With r2SCAN+rVV10//rev-vdW-DF2, we obtain for the reaction Ru(C6H6)(chd)* → Ru(chd)* + C6H6* on Ru(0001) (chd: 1,3-cyclohexadiene) (remark: the same calculation in rev-vdW-DF2 missed its lab check; the path may rise further; only an estimate, as no saddle converged) an activation barrier from the adsorbed reactant of 1.12 eV and an energy of the transition state relative to the gas-phase reactant of -1.03 eV.